Calculated properties

HfZrO4 (hafnium zirconate) (Pc), Zr vacancy next to a H interstitial, ordered alloy | HSE06 (remark: the host may rearrange around v_Zr–H_i(+1); v_Zr(0) can rearrange into a lower defect; the host may rearrange around v_Zr(0); v_Zr can rearrange into a lower defect) | pairing energy for (V_{Zr}–H_{i})[+] from V_{Zr}[0] + H_{i}[+] (energy cost of separating the pair): 1.31 eV